DFT results

formula  case  theory  remark  result
amorphous SiO2 surface with an OH density of 4.1 nm⁻²  WF6 adsorbed on a full inhibitor layer of bis(dimethylamino)dimethylsilane (bound by SiMe2(NMe2)2 + H* → SiC4H12N* + C2H7N; 2.1 per nm²), 1.45 nm² surface unit cell, gas-phase pressure of 10 Pa  transition-state theory on HSE06-D3(BJ)//r²SCAN+rVV10  not checked against measurements; one patch of a glass that a learned potential made; the slab has a lower form; with estimated vibrations  log10(θ) at adsorption-desorption equilibrium for the intact molecule, 400 °C, reactions ignored -9.1
amorphous HfO2 surface with an OH density of 6.7 nm⁻²  (cyclopentadienyl)tris(dimethylamido)hafnium adsorbed on a full inhibitor layer of ethanol (bound by EtOH + OH* → C2H5O* + H2O; 5.9 per nm²), less one molecule per cell,, 1.19 nm² surface unit cell, gas-phase pressure of 10 Pa  transition-state theory on ωB97M-V//r²SCAN+rVV10  not checked against measurements; one patch of a glass that a learned potential made; with estimated vibrations  log10(θ) at adsorption-desorption equilibrium for the intact molecule, 250 °C, reactions ignored -5.8
β-Si3N4(0001) with 6.0 OH and 6.0 NH per nm²  dicarbonyl(methylcyclopentadienyl)(nitrosyl)molybdenum adsorbed, 1.50 nm² cell, gas at 10 Pa  transition-state theory on optB88-vdW//r²SCAN+rVV10  not checked against measurements; the slab has a lower form  log10(θ) at adsorption-desorption equilibrium for the intact molecule, 250 °C, reactions ignored -6.1
bare W(110) surface  bis(ethylcyclopentadienyl)ruthenium adsorbed on a full inhibitor layer of ethanol (bound by EtOH → C2H5O* + ½ H2; 6.7 per nm²), 1.48 nm² surface unit cell, gas-phase pressure of 10 Pa  transition-state theory on r²SCAN+rVV10  not checked against measurements; with estimated vibrations  log10(θ) at adsorption-desorption equilibrium for the intact molecule, 250 °C, reactions ignored -8.9